First-principles data

tetragonal SnRh$_{4}$La$_{2}$Ge$_{3}$ (space group P$\bar{4}$m2) was studied in DFT-r2SCAN, where its Ge 4p PDOS at E$_{F}$ (states/eV/Ge atom) equals 0.38.
Within r2SCAN+rVV10, monoclinic Ag$_{2}$PS$_{5}$ (space group Cm) is found to have an Ag 4d PDOS at E$_{F}$ (states/eV/Ag atom) of 0.28, a P 3p PDOS at E$_{F}$ (states/eV/P atom) of 0.016 and a S 3p PDOS at E$_{F}$ (states/eV/S atom) of 0.39.
Within DFT-r2SCAN, tetragonal Ir$_{6}$FeMg (space group P4/mmm) is found to have a Fe 3d PDOS at E$_{F}$ (states/eV/Fe atom) of 0.52 and an Ir 5d PDOS at E$_{F}$ (states/eV/Ir atom) of 0.89.
triclinic HgAg$_{4}$Cl$_{7}$ (space group P$\bar{1}$) was studied in r2SCAN+rVV10, where its Ag 4d PDOS at E$_{F}$ (states/eV/Ag atom) equals 0.48, its Hg 5d PDOS at E$_{F}$ (states/eV/Hg atom) equals 0.010 and its Cl 3p PDOS at E$_{F}$ (states/eV/Cl atom) equals 0.34.
tetragonal ScY$_{2}$P$_{2}$ (space group P4/mbm) was studied in DFT-r2SCAN, where its Y 4d PDOS at E$_{F}$ (states/eV/Y atom) equals 0.92, its Sc 3d PDOS at E$_{F}$ (states/eV/Sc atom) equals 1.62 and its P 3p PDOS at E$_{F}$ (states/eV/P atom) equals 0.059.
tetragonal InMgLa$_{2}$ (space group P4/mmm) was studied in DFT-r2SCAN, where its La 5d PDOS at E$_{F}$ (states/eV/La atom) equals 1.08, its La 4f PDOS at E$_{F}$ (states/eV/La atom) equals 0.12, its In 5s PDOS at E$_{F}$ (states/eV/In atom) equals 0.028 and its In 5p PDOS at E$_{F}$ (states/eV/In atom) equals 0.57.
hexagonal Er$_{5}$Si$_{3}$ (space group P6$_{3}$/mcm) was studied in DFT-r2SCAN, where its Er 5d PDOS at E$_{F}$ (states/eV/Er atom) equals 0.65 and its Si 3p PDOS at E$_{F}$ (states/eV/Si atom) equals 0.081.
V3Sn (space group Cmcm) was studied in DFT-r2SCAN, where its V 3d PDOS at E$_{F}$ (states/eV/V atom) equals 0.92, its Sn 5s PDOS at E$_{F}$ (states/eV/Sn atom) equals 0.006 and its Sn 5p PDOS at E$_{F}$ (states/eV/Sn atom) equals 0.15.
Within DFT-r2SCAN, tetragonal Ni$_{4}$CaSbAs$_{2}$ (space group P4/mmm) is found to have a Ca 3d PDOS at E$_{F}$ (states/eV/Ca atom) of 0.31, a Ni 3d PDOS at E$_{F}$ (states/eV/Ni atom) of 0.76, a Sb 5s PDOS at E$_{F}$ (states/eV/Sb atom) of 0.036, a Sb 5p PDOS at E$_{F}$ (states/eV/Sb atom) of 0.40, an As 4s PDOS at E$_{F}$ (states/eV/As atom) of 0.040 and an As 4p PDOS at E$_{F}$ (states/eV/As atom) of 0.39.
Sr2PdPt3Ge4 (space group P-4m2) was studied in DFT-r2SCAN, where its Sr 4d PDOS at E$_{F}$ (states/eV/Sr atom) equals 0.39, its Pd 4d PDOS at E$_{F}$ (states/eV/Pd atom) equals 0.30, its Pt 5d PDOS at E$_{F}$ (states/eV/Pt atom) equals 0.30, its Ge 4s PDOS at E$_{F}$ (states/eV/Ge atom) equals 0.052 and its Ge 4p PDOS at E$_{F}$ (states/eV/Ge atom) equals 0.44.
Within DFT-r2SCAN, Cu9(PO4)8 (space group P-1) is found to have a Cu 3d PDOS at E$_{F}$ (states/eV/Cu atom) of 0.28, a P 3p PDOS at E$_{F}$ (states/eV/P atom) of 0.006 and an O 2p PDOS at E$_{F}$ (states/eV/O atom) of 0.12.
Within DFT-r2SCAN, cubic RhFe$_{4}$Mo (space group F$\bar{4}$3m) is found to have a Mo 4d PDOS at E$_{F}$ (states/eV/Mo atom) of 1.14, a Fe 3d PDOS at E$_{F}$ (states/eV/Fe atom) of 0.63 and a Rh 4d PDOS at E$_{F}$ (states/eV/Rh atom) of 0.71.